Simulation summary

[r2SCAN meta-GGA] Ti4PN2S (P-6m2, hexagonal): Ti 3d orbital occupancy per atom = 2.7, normalized first moment of the occupied Ti 3d projected density of states about E_F = -3.19 eV, P 3p orbital occupancy per atom = 3.8, normalized first moment of the occupied P 3p projected density of states about E_F = -3.80 eV, N 2p orbital occupancy per atom = 4.2, normalized first moment of the occupied N 2p projected density of states about E_F = -5.62 eV
[r²SCAN+rVV10] SbCl3F2 (antimony trichloride difluoride) (I-4, tetragonal), Mössbauer signal from 121Sb nuclei: antimony isomer shift referenced to InSb = 6.02 mm/s, Sb quadrupole coupling constant = 5.82 mm/s, antimony electric field gradient (V_zz) = -13.3 ×10²¹ V/m², quadrupole asymmetry parameter for antimony = 0.89
[r2SCAN meta-GGA] LaTh5N6 (C2/m, monoclinic): distance between the nearest thorium and nitrogen atoms = 2.50 angstrom, distance between the nearest lanthanum and nitrogen atoms = 2.68 angstrom
[r²SCAN+rVV10] C12H12Cl4CuN2 (P-1, triclinic): m_e* at 21° from b = 3.7 m0, effective mass of conduction electrons along a direction inclined 23° to the reciprocal lattice vector a* = 18 m0, conduction-band effective mass at 16° from the c axis = 39 m0
[r²SCAN+rVV10] Y10IrSb5 (Pmc2_1, orthorhombic): formation enthalpy = -1.08 eV/atom
[r²SCAN+rVV10] CsKHI3 (Cmcm, orthorhombic): I 5p orbital occupancy per atom = 5.5, band center ε_5p − E_VBM of occupied I states = -0.92 eV
[r²SCAN with spin–orbit coupling] FrTa(AsO4)2 (C2/m, monoclinic): valence-band spin splitting Δ_v = 0.00 meV, valence-band spin-splitting strength α_v = 0.00 eV Å, CB spin splitting = 0.00 meV, SOC-induced spin-splitting parameter α (conduction band) = 0.00 eV Å
[r2SCAN meta-GGA] AgSbSe2 (silver antimony selenide) (C2/c, monoclinic): energy offset between the first and second valence bands = 0.16 eV
[r2SCAN meta-GGA] Hf6Al7 (R-3m, rhombohedral): DOS at E_F with SOC = 0.39 per eV per atom, SOC-corrected cohesive energy = 5.20 eV/atom
[r²SCAN+rVV10 shifted to the HSE06 gap] AgBiGe2Se6 (C2/c, monoclinic): refractive index for 589 nm light polarised parallel to the b-axis = 3.70, principal refractive index at 589 nm (51° from a) = 3.81, n (λ = 589 nm, E at 35° to c) = 4.11
[r²SCAN+rVV10] InZr4Te8 (R-3m, rhombohedral): formation enthalpy = -0.95 eV/atom
[r2SCAN meta-GGA] SrCaAgSi3 (Fmmm, orthorhombic): ε″ (interband, 0.5 eV) = 11, ε″ (interband, 0.75 eV) = 16, ε″ (interband, 1 eV) = 17, ε″ (interband, 1.25 eV) = 10, ε″ (interband, 1.5 eV) = 7.9, ε″ (interband, 2 eV) = 12
[r2SCAN meta-GGA] Cu2Sn (P4/nmm) (remark: metallic, and in good metals electrons carry most of the heat): Wiedemann–Franz estimate of κ_e at T = 300 K = 120 W m⁻¹ K⁻¹, Pugh's ductility index (B/G) = 2.72, compressional wave velocity = 4.24 km/s, v_t = 2.11 km/s, mean acoustic wave velocity = 2.36 km/s, Debye temperature θ_D = 281 K, minimum lattice thermal conductivity = 0.75 W m⁻¹ K⁻¹
[r²SCAN shifted to the HSE06 gap] Na4P4O8N4H4·2H2O (C2/c, monoclinic): absorption threshold for vertical transitions at α = 1 μm⁻¹ = 7.73 eV, computed onset energy in excess of the band gap E_g = 1.30 eV, absorption threshold for vertical transitions at α = 10 μm⁻¹ = 8.30 eV, direct contribution to the absorption coefficient at 589 nm = 0.00 per μm, ideal solar conversion efficiency of a 0.5 micron thick PV cell without phonon-assisted absorption = 0.0 %
[r2SCAN meta-GGA] Sc6RuPd (I4/mmm, tetragonal): ρλ along the worst axis = 36.5 ×10⁻¹⁶ Ω m², current spin polarization = 3 %
[r2SCAN meta-GGA] LiAcMgPt2 (I-4m2, tetragonal): absorption cross section per particle volume (C_abs/V) for a small sphere immersed in water, 400 to 700 nm = 23 μm²/μm³, absorption cross section per particle volume (C_abs/V) for a small sphere immersed in water, 700 to 1350 nm = 6.5 μm²/μm³